First-principles data

Na4Se3S (space group P3m1, trigonal) | PET-OMat-S (machine-learned potential) | ΔEf -0.8 eV per atom
NbCuNi6 intermetallic (space group Cmmm, orthorhombic), at 4 GPa | PBEsol | density of states N(E) averaged over approximately EF ± 0.2 eV 1.054 states/eV per atom
WPd4 (space group I4/m), on the lattice of WNi4 | r2SCAN | density of states N(E) averaged over approximately EF ± 0.2 eV 0.551 states/eV per atom | Drude plasma energy ħω_p averaged over directions 5.049 eV | ħω_p,ab 4.912 eV | c-axis Drude plasma frequency 5.311 eV | directionally averaged resistivity–mean free path product 9.501 10⁻¹⁶ Ω m² | in-plane ρλ product 10.04 10⁻¹⁶ Ω m²
Hf3MoCN3 (space group Pm-3m, cubic) | PBEsol | net magnetization 0.1 μB per atom